Simulation summary

gallium mononitride (GaN), vacancy-Ge pair (V_N–Ge_Ga), charge +1, spin 1/2, about C3v symmetry, nucleus: Ga with 4 N at 1.94 to 1.95 Å, 5.2 Å from the atom with the most spin / HSE (remark: the isotropic part lacks core polarization) / isotropic ⁶⁹Ga hyperfine coupling a: -13.4 MHz / axial ⁶⁹Ga hyperfine coupling b (A∥ = a + 2b): 0.38 MHz
β-gallium sesquioxide [C2/m, monoclinic], O-Hf pair (O_i–Hf_Ga), charge 0, spin 1/2, on the Ga site with 6 O at a mean 2.00 Å, about C1 symmetry, nucleus: Ga with 5 O at 1.86 to 2.00 Å, 2.0 Å from the atom with the most spin / PBEsol on HSE06 geometries (remark: this charge is never the stable one; the isotropic part lacks core polarization) / isotropic ⁶⁹Ga hyperfine coupling a: -67.2 MHz / axial ⁶⁹Ga hyperfine coupling b (A∥ = a + 2b): -1.22 MHz
zinc-blende GaP [F-43m], O on P's site next to a vacancy of Ga, charge -1, spin 1/2, about C1 symmetry, nucleus: Ga with 4 P at 2.34 to 2.38 Å, 2.34 Å from the atom with the most spin / r²SCAN on HSE06 geometries (remark: the isotropic part lacks core polarization; in a test radical the isotropic part was over 25% off the all-electron value) / isotropic ⁶⁹Ga hyperfine coupling a: -36.5 MHz / axial ⁶⁹Ga hyperfine coupling b (A∥ = a + 2b): 0.96 MHz